MgCuAs [I-4c2] by hybrid DFT (HSE06) => theoretical band gap 0.71 eV
Hf3Ni3Sb4 [I-43d] by hybrid DFT (HSE06) => theoretical band gap 0.77 eV
IrZnIn2 [P42/mnm] by hybrid DFT (HSE06) => theoretical band gap 0.46 eV
Cu2AgSnP7 [P-1] by hybrid DFT (HSE06) => theoretical band gap 1.09 eV
BaCaPH [R3m] by r2SCAN+rVV10 => theoretical band gap 1.55 eV
ZnGa2SiSb4 [Pmn21] by HSE06+D3 => theoretical band gap 0.94 eV
Na2Cu2SeS [P-6m2] by r2SCAN+rVV10 => theoretical band gap 0.48 eV
SrCa5O6 [C2/m] by PBE0 => theoretical band gap 5.93 eV